First-principles data

Crystal	Functional	Calculated G₀W₀ quasiparticle gap (excitonic effects neglected) [eV]
sinhalite (AlMgBO₄)	G₀W₀@r²SCAN, before the exciton	10.03